First-principles data

## 3C-SiC [F-43m], Be on C's site, charge +4, Be relaxed off the site, like an interstitial beside a vacancy, no free-carrier scattering
r2SCAN + T-matrix and Boltzmann transport results
remark: this method missed its lab check on dopants that give free carriers; the defect's scattering is probably a little low; may not be converged in the phonon mesh
lattice thermal conductivity at room temperature for a defect concentration of 1 × 10¹⁷ cm⁻³: 503 W/mK
lattice thermal conductivity κ_L (300 K, 1e18 defects/cm³): 490 W/mK
κ_L at room temperature with 1 × 10¹⁹ defects/cm³: 405 W/mK
lattice thermal conductivity at room temperature for a defect concentration of 1 × 10²⁰ cm⁻³: 231 W/mK
κ_lat(300 K) at a defect concentration of 1×10²¹ cm⁻³: 103 W/mK